Simulation summary

crystal  space group  system  method  remark  result
TaAsP  C2/m  (100) surface, 15.9 Å film  DFT-PBEsol  -  mean nearest-neighbour (NN) spacing 2.540 angstrom; film thickness (nucleus to nucleus) 14.17 angstrom; minimum atomic pair distance r$_{min}$ 2.410 angstrom
1T-palladium ditelluride(10$\bar{1}$0) slab  -  10.6 Å slab  DFT-PBE  -  electron work function 4.85 eV
tetragonal Ti-Pd compound Ti$_{3}$Pd$_{5}$  P4/mmm, #123  Au replacing Pd (next to 5 Pd and 5 Ti), site fraction 1/20  vdW-DF  -  density of electronic states g(E) within roughly 0.4 eV on either side of the Fermi level 0.808 states/eV per atom
monoclinic In$_{2}$SbAs(010) slab  Cm, #8  20.1 Å slab  DFT (r2SCAN)  doubtful: it includes the strain energy of another functional's geometry  surface formation energy 0.49 J/m^2
trigonal WSSe  P$\bar{3}$m1, #164  two-dimensional (2D) nanosheet, 5 ML  HSE06@PBE  doubtful  EA 3.91 eV
orthorhombic mercury zinc fluoride (HgZnF$_{4}$)  Cmmm, #65  (100) slab, 7.0 Å slab  DFT (LDA)  -  ionisation energy 8.58 eV
trigonal tantalum molybdenum nitride (TaMoN$_{2}$)  P$\bar{3}$m1, #164  C replacing N, with 5.56% carbon  MS2  -  density of electronic states g(E) within roughly 0.4 eV on either side of the Fermi level 0.367 states/eV per atom
Hg3B2O6  R-3c  sheet, 1 layer  PBE+D3(BJ)  -  ionisation energy 6.50 eV